Calculated properties

Crystal	Symmetry	Case	Method	Result	measured
AlSbO₄	P4̄2₁m	-	HSE06 hybrid DFT	theoretical min. direct gap 3.62 eV; bandgap calculated with spin–orbit coupling (SOC) 3.63 eV	-
W₂As₄S₇	R3	-	r2SCAN+rVV10	volume 23.9 Å³ per atom	-
CoNiSi2	Pmn21	(011) surface	r2SCAN meta-GGA	surface energy 2.30 J/m²	-
Cu₁₁ZnGa₄ intermetallic	Pmm2	-	r2SCAN meta-GGA	density 8.80 g/cm^3; E_compound − E_competing phases 12 meV per atom; cohesion energy 3.58 eV atom⁻¹; density of states at the Fermi energy 0.30 per eV per atom	-
TiIrO₄ (titanium iridium oxide)	Cmmm	(010) slab	r2SCAN meta-GGA	surface energy 0.97 J/m²	-
PbCu₅Pt₂O₁₂ (lead copper platinum oxide)	Pn3̄	-	r2SCAN meta-GGA	density 8.96 g/cm^3; E_compound − E_competing phases 43 meV per atom; cohesion energy 4.09 eV atom⁻¹; density of states at the Fermi energy 0.34 per eV per atom	-
Lu₁₂Zr₁₁PO₄₁N	Cm	-	HSEsol	theoretical Eg 4.91 eV	-
Fe₅Al₃ intermetallic	Cmmm	-	r2SCAN meta-GGA	volume 12.5 Å³ per atom	-
BeGa₂SiN₄	Pna2₁	-	r2SCAN meta-GGA	modulus of rigidity 142 GPa; tensile modulus 349 GPa	-
Li₇AlNb₂O₁₀ (lithium aluminum niobium oxide)	P1̄	-	r2SCAN meta-GGA	compression modulus 116 GPa	-
Lu₆WO₁₂ (lutetium tungsten oxide)	R3̄	-	r2SCAN meta-GGA	density 9.67 g/cm^3; E_compound − E_competing phases -9 meV per atom; cohesion energy 7.13 eV atom⁻¹	-
ZnUO4	P2/c	-	DD-r2SCANH with spin-orbit coupling	DD-r²SCANH Eg(min. direct) − Eg(fundamental) 0.07 eV	-
CaMo₃S₄ (calcium molybdenum sulfide)	P1̄	-	r2SCAN meta-GGA	compression modulus 56 GPa	-
SrNi₂Ge₂ (strontium nickel germanide)	I4/mmm	NSP calculation	r2SCAN+rVV10	theoretical Eg 0.00 eV	SrNi2Ge2 (ThCr2Si2 type, I4/mmm): band gap = 0 eV (a metal, no gap)
TiV₂C₂ (titanium vanadium carbide)	R3̄m	-	DFT-LDA	modulus of rigidity 105 GPa; tensile modulus 275 GPa	-
TaNi₁₂Si₃ (tantalum nickel silicide)	Im3̄m	-	r2SCAN meta-GGA	volume 10.8 Å³ per atom	-
high-pressure clinoenstatite (MgSiO₃)	-	-	HSE06 hybrid DFT	formation energy from the elements -2.92 eV atom⁻¹	MgSiO3 (enstatite, Pbca): formation enthalpy = -1547.8 kJ/mol (298 K)
Sc₂GaAlO₆ (scandium gallium aluminum oxide)	R3m	oxygen-site chlorine (Cl_O)	the study of a defect in HSE06 (with r2SCAN's lattice and size correction)	EC − ED for Cl (HSE06) 0.10 eV; HSE06 defect acceptor level above the VBM 4.94 eV; HSE06 depth of the defect's deepest level from the nearer band edge 0.10 eV	-
KPbBiTeO₆	R3̄	-	r2SCAN meta-GGA	modulus of rigidity 18 GPa; tensile modulus 48 GPa	-
In₃TiSe₃S₂	Pm	-	r2SCAN+rVV10	volume 23.7 Å³ per atom	-
Nb₂Mo₂MnBeAlSi	Fmmm	-	r2SCAN meta-GGA	compression modulus 180 GPa	-
K₂BaGe₄B₁₄N₁₄	P1	-	r2SCAN meta-GGA	magnetic moment per atom 0.00 μ_B/atom	-
ZrVGe (zirconium vanadium germanide)	I4/mmm	(001) slab	r2SCAN meta-GGA	WF 2.95 eV	-
Mg2Au3SbO6	C2/m	-	HSE06 hybrid DFT	volume 13.0 Å³ per atom	-
CaMn(BO₃)₂	R3̄	neutral oxygen vacancy (V_O)	r2SCAN+rVV10	change in total supercell magnetisation on introducing a vacancy 2 μB	-
Y₄Ag₂Sb (yttrium silver antimonide)	I4̄2d	(321) slab	r2SCAN+rVV10	surface energy 1.21 J/m²	-
KNi₂P₄ (potassium nickel phosphide)	I4/mmm	-	GGA-PBEsol	formation energy from the elements -0.47 eV atom⁻¹	-
Sr₂PtAuC₈ (strontium platinum gold carbide)	P6̄m2	-	r2SCAN meta-GGA	formation energy from the elements -0.27 eV atom⁻¹	-
(As₄S₆)(S₈)₃	P1	-	r2SCAN+D4	formation energy from the elements -0.02 eV atom⁻¹	-
NaCu₄Cd₂Ga₅ intermetallic	P4/mbm	(301) slab	r2SCAN meta-GGA	WF 4.13 eV	-
Sc₁₀Nb₆C₁₅ (scandium niobium carbide)	Im3̄m	-	r2SCAN meta-GGA	maximum on-site magnetic moment 0.02 μB; magnetic polarization J 0.02 T; abs((N_↑ − N_↓)/(N_↑ + N_↓)) at EF 16 %	-
NbMoPt₆ intermetallic	P4/mmm	-	r2SCAN+rVV10	formation energy from the elements -0.50 eV atom⁻¹	-